Simulation summary

- LiAuSe4 (P2_1/m): r²SCAN+rVV10 density ρ 6.21 g cm⁻³, E_compound − E_competing phases -3 meV atom⁻¹, cohesive energy 3.09 eV per atom
- Sr2VO3Cl (P4/nmm): r²SCAN density ρ 4.67 g cm⁻³, E_compound − E_competing phases -5 meV atom⁻¹, cohesive energy 5.50 eV per atom, DOS at EF 0.36 per eV per atom
- GdAuGe (P6_3mc): r²SCAN density ρ 11.04 g cm⁻³, E_compound − E_competing phases -104 meV atom⁻¹, cohesive energy 4.66 eV per atom, DOS at EF 0.13 per eV per atom
- MnSe2O7 (R-3): r²SCAN+U density ρ 3.28 g cm⁻³